Computed values

crystal & symmetry & theory & second-order elastic constant C$_{13}$ [GPa] & second-order elastic constant C$_{33}$ [GPa] & second-order elastic constant C$_{44}$ [GPa] & Hill-averaged Poisson ratio & polycrystalline P-wave velocity [km s⁻¹] & polycrystalline transverse sound velocity [km s⁻¹] & experiment \\
\hline
wurtzite CdTe & P6$_{3}$mc & DFT-PBE & 22.66 & 63.48 & 11.33 & 0.333 & 3.105 & 1.554 & CdTe (F-43m): Poisson's ratio 0.4, longitudinal speed of sound 3.08 km/s; CdTe (zincblende, F-43m): transverse speed of sound 1.7 km/s (300 K) \\